Computed values

| Crystal | System | Theory | Remark | Quadrupole coupling eQVzz/h of ¹¹⁵In [MHz] | Net spin on the atom (in its Voronoi cell) [electrons] |
|---|---|---|---|---|---|
| bixbyite In2O3 | pair made of a Ga-for-In substitution and a N-for-O substitution (Ga_In–N_O), charge +3, spin 1, on the In site with 6 O at a mean 2.19 Å, about C1 symmetry, nucleus: In with 6 O at 2.09 to 2.48 Å, 3.36 Å from the atom with the most spin | r2SCAN on HSE06 geometries | the ground state is unsure | 280 | 0.007 |